Computed values

According to HSE12s, CaMgYZn (110) (space group P4mm) (10.1-Å-thick slab) has a computed band gap of 0.0 eV.
According to rVV10, a 2D sheet of MgMn2O8 (space group P-3m1) (2L) has a computed smallest direct gap of 1.628 eV.
According to DFT-HSE06, the neutral Cl vacancy (next to 1 Mg and 2 Mn) in MgMn2Cl6 (space group C2/m) (36 atoms per supercell, pure elements as reference) (remark: not the ground state; doubtful: it includes the strain energy of another functional's geometry) has a formation energy of 4.9 eV.
At the DFT-PBEsol level, a Ta-for-Zr substitution in Hf3Zr2Ge3 (space group P63/mcm) (1 of 8 replaced) shows a substitution energy of 0.6 eV.